LaYMgO4 [Pbcm]
functional: DFT-r2SCAN
net moment: 0.0 μB/atom

orthorhombic CuPd2F6 [Pbca, #61]
functional: DFT-r2SCAN
volume: 12 Å³/atom

trigonal CoAl2Mo8S20 [P-3m1, #164]
functional: DFT-PBEsol
density: 4.61 g/cm³
energy above competing phases: 68 meV/atom
states at Fermi level: 0.08 per eV per atom

monoclinic Ga3S7 [Cc, #9]
functional: r²SCAN+rVV10
volume: 23 Å³/atom